According to DFT-r2SCAN, orthorhombic ZnGeN2 in Pna21 has a density of 6.07 g/cm³, an energy above competing phases of -229 meV/atom and a cohesive energy of 4.07 eV/atom.